Calculations on NbSbO<sub>4</sub> in #33 with hybrid DFT (HSE06) yield a calculated E<sub>g</sub> (direct) of 3.74 eV. Experiment gives it a band gap of 3.12 eV (powder).
Calculations on CoVO<sub>4</sub> in #63 with hybrid DFT (HSE06) yield a calculated E<sub>g</sub> (direct) of 3.28 eV.
With hybrid DFT (HSE06), we obtain for Os2HfSi in Fm-3m a calculated E<sub>g</sub> (direct) of 1.12 eV.
With hybrid DFT (HSE06), we obtain for VPS<sub>3</sub> in #12 a calculated E<sub>g</sub> (direct) of 3.18 eV.